First-principles data

formula; space group; case; theory; remark; defect formation energy [eV]
Ca₂CuPt₃; No. 166; neutral Ca antisite on the Pt site (Ca_Pt), 24-atom host supercell, chemical potentials taken from the elemental phases; DFT-r2SCAN; -; 2.49
Li4OsH6; R-3c; neutral Os-on-Li antisite (6-fold site), 44-atom cell, from the pure elements; LAK; doubtful: it includes the strain energy of another functional's geometry; 4.48